optB86b-vdW on r2SCAN geometries gives vacancy-mediated migration of Co in ZrN (Fm-3m) (Zr-site substitutional–vacancy pair, vacancy also on the Zr site) (remark: not checked against measurements; activation energies built on it missed their lab check) an Em (3D) of 2.69 eV and a maximum saddle-point energy of the dopant-moving jumps, with the lowest dopant–vacancy pair as zero of 0.48 eV.
HSE06 hybrid DFT predicts that the C–vacancy pair moving on the N sublattice in w-AlN (path: the lowest for long-range travel within one plane, charge +2) (remark: not checked against measurements) has a diffusion energy barrier of 3.37 eV.
RPBE gives Mo divacancy in Mo (Im-3m) (remark: the same calculation in r2SCAN missed its lab check on diffusion in compounds, but not in pure metals) a diffusion energy barrier of 1.15 eV and an activation energy for diffusion, including defect formation and migration of 6.64 eV.
RPBE gives the Nb–vacancy pair moving on the Cu sublattice in fcc Cu (path: the lowest for long-range travel) a diffusion energy barrier of 0.57 eV.
r2SCAN meta-GGA gives migration of the H interstitial in zinc-blende InP (path: the lowest for long-range travel, charge +1) a diffusion energy barrier of 0.91 eV.
DFT (PBEsol) gives diffusion of the Sc self-interstitial in bulk Al3Sc (remark: the same calculation in r2SCAN missed its lab check; the defect's lowest form includes an antisite, and might come apart; a path might leave an antisite behind) an energy barrier for migration of 0.82 eV.
r2SCAN meta-GGA gives migration of the Si interstitial in ordered Hf0.5Zr0.5O2 (Pc) (an ordered alloy, path: the lowest for long-range travel along one line, charge +4) (remark: not checked against measurements) a diffusion energy barrier of 2.11 eV.
DFT (PBEsol) predicts that migration of the Sn interstitial in monoclinic HfO2 (path: the lowest for long-range travel within one plane, charge +4) (remark: not checked against measurements) has a diffusion energy barrier of 2.30 eV.